r2SCAN+rVV10//rev-vdW-DF2 predicts that CH₃NC(CH₃)NCH₂_ads on nickel (111) (remark: the same calculation in rev-vdW-DF2 missed its lab check on binding energies) has a harmonic free energy of adsorption at 10 Pa (200 °C) of -1.54 eV, a harmonic free energy of adsorption at 10 Pa (300 °C) of -1.25 eV and a harmonic free energy of adsorption at 10 Pa (400 °C) of -0.96 eV.
PBEsol ΔSCF on HSE06 geometries gives an O atom (bonded to 2 Si at 1.63 to 1.67 Å with an angle of 127°; 3.3 Å from the defect's centre; 0.9 Å into the amorphous SiO2 from the interface) at a Si dangling bond (backed by three Si, a centre of the Pb family) (charge 0; spin moment 1 μB; 0.9 Å into the Si from the interface) in a stack of SiO₂ film on the Si(110) substrate (remark: atoms' shifts narrowly missed their lab check; one small model of the interface) an initial-state part of the O 1s shift (relative to the same atom without the defect) of 0.00 eV and a final-state (screening) part of the O 1s shift (relative to the same atom without the defect) of -0.02 eV.
B2GP-PLYP-D3(BJ)//ωB97X-D3(BJ) predicts that gaseous ScHEt2 (name: diethylhydridoscandium) (remark: not checked against measurements) has a vertical ionization energy of 8.29 eV, an adiabatic ionization energy of 7.52 eV, an adiabatic electron affinity (the anion is rearranged) of 0.44 eV and an anion vertical detachment energy (the anion is rearranged) of 0.79 eV.
HSE06 predicts that B on C's site next to interstitial O in 4H-SiC in P63mc (in its lowest form at each charge) (remark: not checked against measurements) has a transition level above the valence band top at a hydrostatic volume change of -1.5% (+2/+1) of 0.043 eV, a transition level above the valence band top at a hydrostatic volume change of +1.5% (+2/+1) of 0.021 eV and a transition level above the valence band top at -2% biaxial strain in the (001) plane (+2/+1) of 0.021 eV.
transition-state theory on rev-vdW-DF2//r2SCAN+rVV10 gives bis(ethylcyclopentadienyl)ruthenium adsorbed on a full inhibitor layer of 3-hexyne (bound by hexyne → C6H9* + ½ H2; 3.4 per nm²) on clean (110) facet of W (1.48 nm² supercell, gas pressure 10 Pa) (remark: not checked against measurements; with estimated vibrations) a log10 of the equilibrium fractional coverage by the intact molecule, ignoring reactions (250 °C) of -8.7.
PBE0-D3(BJ)//ωB97X-D3(BJ) gives gaseous Rh(CO)(PF3) (name: carbonyl(trifluorophosphine)rhodium) (remark: not checked against measurements) a vertical ionization energy of 8.22 eV, an adiabatic ionization energy of 7.65 eV, a vertical electron affinity of 1.49 eV, an adiabatic electron affinity of 2.21 eV and an anion vertical detachment energy of 2.78 eV.
ωB97M-V//ωB97X-D3(BJ) predicts that the gas-phase dissociative electron attachment e⁻ + C6F14 → n-C4F9 + C2F5⁻ (parent molecule: perfluorohexane) (remark: not checked against measurements) has a thermochemical threshold energy at 0 K of 1.78 eV.
r²SCAN gives an isolated 2.35 nm thick (110) slab of Nb in Im3̄m (at 300 K, for charge transport in the [11̄1̄] direction in a slab of 10 atomic planes) (remark: not checked against measurements) a ballistic conductance per width of 44.6 G₀/nm, a ballistic conductance per cross-sectional area of 1.47 ×10¹⁵ S/m², a ratio to the bulk's ballistic conductance per area of 0.795 and a ratio to the bulk's conductivity (at the same constant relaxation time) of 0.653.
r2SCAN+rVV10 predicts that vacancy-compensated Al-doped HfO₂ (monoclinic, P21/c) with 12.5% Al on cation sites and 3.12% vacancies on O sites (coherent with the (001) plane of the polar phase at +2% biaxial strain, in its own most stable orientation, one SQS supercell (Hf₂₈Al₄O₆₂)) has an effective coordination number of Al of 4.8, a mean bond length of Al of 1.883 Å, an effective coordination number of Hf of 6.4, a mean bond length of Hf of 2.115 Å, an effective coordination number of O of 3.2 and a mean bond length of O of 2.083 Å.
r²SCAN gives the anti-phase boundary on the (110) plane in GaSb in F4̄3m (εzz = −3% (z ∥ plane normal), enthalpy at the corresponding fixed σzz) (remark: not checked against measurements) a fault energy of 204 mJ/m².
r²SCAN gives one additional F atom incorporated in an amorphous Ti₃₅Al₁₅N₅₀ matrix (in one cell, at the most stable site, with nearby atoms Al 1.84, Ti 2.15, Ti 2.35, Ti 2.47 Å away) (remark: a learned potential made the glass) a vibrational frequency of F in the fixed host (lowest of three modes) of 217 cm⁻¹, a vibrational frequency of F in the fixed host (middle of three modes) of 352 cm⁻¹ and a vibrational frequency of F in the fixed host (highest of three modes) of 425 cm⁻¹.
ωB97M-V//ωB97X-D3(BJ) gives the gas-phase dissociative ionization e⁻ + RhCp(OH2) → Rh(OH2) + Cp⁺ + 2 e⁻ (remark: not checked against measurements; a ground state's spin is unsure) a thermochemical threshold energy at 0 K of 11.61 eV.
r2SCAN+rVV10 gives sphalerite-type Al₀.₇₅Sc₀.₂₅N with In occupying 4.17% of the cation sublattice (σ = 0, single SQS configuration, Al₃₄Sc₁₂In₂N₄₈) (remark: not checked against measurements) a lattice constant a of 4.514 Å.
ωB97M-V//ωB97X-D3(BJ) predicts that the gas-phase dissociative electron attachment e⁻ + RuO2H → Ru(O)H + O⁻ (remark: not checked against measurements; unsure, as CCSD(T) disagrees) has a thermochemical threshold energy at 0 K of 3.40 eV.
PBEsol ΔSCF on r2SCAN+rVV10 geometries predicts that a C atom (in C2H5S; bonded to 2 H, C and S) of the adsorbed product of the step OH* + EtSH → SEt* + H2O on surface-hydroxylated m-ZrO₂(1̄11) (4.5 OH_br/nm²) (adsorption density 0.75 nm⁻²) (remark: not checked against measurements; the product may have lower forms) has a core-level C 1s binding-energy shift (relative to C bonded to 2 H, C and S in gaseous EtSH) of -2.21 eV.
rev-vdW-DF2 predicts that the reaction Ru(CH2CHCHCH2)(PhEt)* → Ru(cyclo[C(CHCH3)CHCHCHCHCH])(CH2CHCHCH2)* + H* on Ru(10-11) (PhEt: ethylbenzene) (remark: this method missed its lab check; the barrier may be far too high, as the path may not begin at the reactant's lowest pose) has an activation barrier from the adsorbed reactant of 0.80 eV and an energy of the transition state relative to the gas-phase reactant of -4.24 eV.
r²SCAN predicts that As substituting for Si at the coincidence interface of B20 CoSi(001) with Ta-terminated WC-type TaN(0001) (solute replacing the most open Si atom, one per 1.54 nm², 8:21 surface-cell coincidence, 0° rotation, strain on TaN -0.5% and -1.5%) (remark: not checked against measurements; an idealized interface, with no sites tried inside the TaN; the host has moments that may be an artifact; the interface was relaxed in a higher electronic state) has a segregation energy from a substitutional site in bulk CoSi (negative if bound) of -0.63 eV.
ωB97M-V//ωB97X-D3(BJ) predicts that gaseous ZnMe(OH) (name: hydroxo(methyl)zinc) has a C 2p share of the orbital emptied by vertical ionization of 50 %, a O 2p share of the orbital emptied by vertical ionization of 39 %, a share of the orbital emptied by vertical ionization that lies outside the free atoms' occupied shells of 4 % and a root-mean-square radius of the orbital emptied by vertical ionization of 2.0 Å.
LAK + Boltzmann transport with a constant relaxation time gives Zr₂Ni₇ in C2/m (structure optimized with r2SCAN, axes chosen so that b > c > a) (remark: the same calculation in r2SCAN missed its lab check on Hall coefficients for a constant mean free path) an ordinary weak-field Hall coefficient at 295 K (negative if electron-like) (averaged over directions) of 2.20 ×10⁻¹⁰ m³/C.
DLPNO-CCSD(T)/CBS//B3LYP-D4 plus ωB97M-V/SMD solvation predicts that the reaction of HF with Si(OH)(PH₂)(SiH₃)₂ in water to give SiF(OH)(PH₂)(SiH₃) and SiH₄ (undissociated species, c = 1 mol/L, pure H2O as implicit solvent only) (remark: checked against only a few measurements; the continuum hydrates HF too weakly) has a Gibbs energy of reaction at 25 °C of -134.9 kJ/mol.
r2SCAN+rVV10//rev-vdW-DF2 predicts that the dissociation of adsorbed NH₃ into adsorbed NH₂ and H on Cu(111) (remark: the same calculation in rev-vdW-DF2 missed its lab check) has an activation barrier from the adsorbed reactant of 1.64 eV and an energy of the transition state relative to the gas-phase reactant of 0.82 eV.
r2SCAN + spin-orbit coupling + Boltzmann transport with a constant mean free path predicts that naldrettite (Pd₂Sb) (structure optimized with r2SCAN, axes chosen so that b > c > a) (remark: not checked against measurements) has a transverse orbital magnetoresistance Δρ/ρ (averaged over three axes, with field times mean free path at 100 T nm) of 2.7 %, a transverse orbital magnetoresistance Δρ/ρ (averaged over three axes, with field times mean free path at 1000 T nm) of 89 %, a longitudinal orbital magnetoresistance Δρ/ρ (averaged over three axes, with field times mean free path at 100 T nm) of 1.0 % and a longitudinal orbital magnetoresistance Δρ/ρ (averaged over three axes, with field times mean free path at 1000 T nm) of 19 %.
B3LYP-D4/C-PCM gives the aqueous-phase oxidation of GeH(OH)₂-SiH₃ (a model cluster for SiGe) with H₂O₂ at the Ge-Si bond (stepwise oxidative pathway, 1 M etchant, 3 added explicit waters) (remark: this method missed its lab check; ωB97M-V's barriers for Ge and SiGe are far above those from measured etch rates) a Gibbs energy rise at 25 °C (between the two points that set ωB97M-V's barrier) of 86.1 kJ/mol.
r2SCAN with a full core hole gives an O atom (neighbours Ga at 1.87 Å (which has 4 O), In at 2.02 Å (4 O), Zn at 2.17 Å (4 O); 1.84 Å from the defect) at an O vacancy (charge +2; the missing O was bonded to 1 In, 2 Ga and 1 Zn; nearest metals Ga at 1.9 Å, Ga at 2.0 Å, Zn at 2.1 Å, In at 2.5 Å and Zn at 3.7 Å) in InGaZnO₄ in a low-density amorphous state at 5.24 g/cm³ (remark: such values missed their lab check; a learned potential made the glass; includes a lasting rearrangement of the glass) a shift of the onset of the O K-edge absorption (relative to the same atom without the defect) of 0.02 eV and a shift of the centroid of the O K-edge absorption (relative to the same atom without the defect) of -0.26 eV.